HSE06 on r²SCAN geometries run on amorphous indium gallium oxide with an atomic In:Ga ratio of 2:1, O atom (bonded to 2 In and 1 Ga; 3.71 Å from the defect) at interstitial H (charge -1; as H on metal; nearest metals In at 1.9 Å, In at 1.9 Å, Ga at 2.3 Å, In at 3.2 Å and Ga at 3.3 Å) (remark: such values missed their lab check; a learned potential made the glass; usually not the lowest form at this charge) finished: quadrupole coupling C_Q of ¹⁷O = 4.57 MHz
HSE06 on r²SCAN geometries run on amorphous InGaZnO_x (In/Ga/Zn molar ratio 2/3/1), O atom (bonded to 1 In and 3 Ga; 3.67 Å from the defect) at an O vacancy with one H 3.0 Å away (charge -1; as H on metal; the missing O was bonded to 2 Ga and 1 Zn; the metals nearest to the vacant site are Zn at 1.8 Å, In at 2.0 Å, In at 2.5 Å, Ga at 3.3 Å and Ga at 3.5 Å) (remark: such values missed their lab check; a learned potential made the glass; metals trap two of the electrons, and in HSE06 such forms are almost never as stable as charge +1; includes a lasting rearrangement of the glass) finished: quadrupole coupling C_Q of ¹⁷O = 3.88 MHz
PBE0-D3(BJ)/SMD//B3LYP-D4 run on aqueous cleavage of the Ge-Ge bond of Ge(OGeH3)(GeH3)2-GeH3 (a cluster model of germanium under its native oxide) by HF, explicit solvation by 3 extra waters, 1 molar etchant, direct channel, not via an adduct (remark: this method missed its lab check; ωB97M-V's barriers for Ge and SiGe are far above those from measured etch rates) finished: Gibbs energy barrier at 25 °C (largest rise from the reactants or any minimum reached first) = 142.5 kJ/mol, log10 of the Eyring rate per bond in s⁻¹ (25 °C, 1 mol/L of etchant) = -12.2
ωB97M-V//ωB97X-D3(BJ) run on gas-phase dissociation YH(OiPr)2⁺ (rearranged) → Y(OiPr)2⁺ + H (remark: not checked against measurements) finished: dissociation energy at 0 K = 1.14 eV
RPBE on r²SCAN geometries run on HfC (space group Fm-3m), silver diffusion via vacancies, at a Hf lattice site with a paired Hf vacancy, rich limits bounded by the pure elements or by spontaneously forming vacancies, no competing compounds included (remark: the same calculation in r2SCAN missed its lab check; an upper bound; a lower path may be missing; diffusion in real samples may be far faster) finished: activation energy of diffusion with equilibrium vacancies (Hf-rich) = 10.51 eV, activation energy of diffusion with equilibrium vacancies (C-rich) = 9.39 eV
DD-r²SCAN run on diamond cubic Si, selenium–nitrogen complex (Se(Si)–N(i)), most favourable atomic arrangement for each defect charge finished: relaxation volume (charge +1, Fermi level at the valence band top) = 15.0 Å³, relaxation volume (charge +1, Fermi level at the conduction band bottom) = 12.3 Å³, slope of the formation energy with tensile biaxial strain in the (001) plane (charge +1, Fermi level at the valence band top, minimum over orientations) = -154 meV/%, slope of the formation energy with tensile biaxial strain in the (001) plane (charge +1, Fermi level at the valence band top, maximum over orientations) = -45 meV/%, slope of the formation energy with tensile strain under uniaxial stress along [110] (charge +1, Fermi level at the valence band top, minimum over orientations) = -138 meV/%, slope of the formation energy with tensile strain under uniaxial stress along [110] (charge +1, Fermi level at the valence band top, maximum over orientations) = 9 meV/%
r²SCAN run on single layer of MoS2, recoil ejection of Mo from the surface, Mo recoil perpendicular to and away from the surface, site 1.56 Å below the outermost atom, 6 Mo–S surface bonds, cell area 1.40 nm², 0 K (remark: on a coarse k-mesh that may miss the band edges) finished: computed band gap of the slab (before the kick) = 2.32 eV
ωB97M-V//r²SCAN+rVV10 run on amorphous GaF3, reaction Ga* + 3 F* + 2 NH3(g) → Ga vacancy + GaF3(NH3)2(g) at a top Ga atom (originally bonded to 5 F), 1.39 nm² cell (remark: not checked against measurements; one site of one small amorphous model) finished: overall reaction energy per atom removed = 0.37 eV
HSE run on beta-Ga2O3 (space group C2/m), calcium–vacancy complex (Ca(Ga)–V(Ga)), 4-fold O-coordinated Ga site (mean distance 1.84 Å) and 6-fold O-coordinated Ga site (mean distance 2.00 Å), total magnetic moment 0 μB for q = -2 and 1 μB for q = -3, metastable configuration for q = -2 (remark: one charge is never the lowest (negative U); may be a broken-symmetry spin state; the pair isn't bound at some charges; an unsure charge correction; the carrier's state changes on the way, so the curve is extrapolated; the carrier changes its orbital on the way; such barriers missed their lab check, and real ones can be far lower) finished: Marcus capture barrier (electron capture at charge -2) = 0.36 eV
rev-vdW-DF2 run on adsorbate-free Ag(111) surface, ordered monolayer of the sulfonic acid C8H18O3S (R-SO3H → RSO3* + ½ H2, R = octyl) (remark: this kind of calculation missed its lab check) finished: packing density with the lowest energy per molecule (out of 3.47, 3.97 and 4.63) = 4.63 molecules/nm²
optB88-vdW//rev-vdW-DF2 run on the reaction C2H2* → 2 CH* on Co/Si-terminated CoSi2(110) (remark: not checked against measurements) finished: reaction energy (each species adsorbed separately) = 0.27 eV
harmonic transition-state theory on RPBE//rev-vdW-DF2 run on surface reaction HF(a) → F(a) + H(a) over Si-terminated Mo3Si(110) precovered by F at 8.9 per nm², surface cell area 1.35 nm² (remark: the surface itself rearranges; any barrier to entering the layer is left out) finished: log10 of the reaction probability per collision from the gas (300 °C, if the layer doesn't block it) = -7.0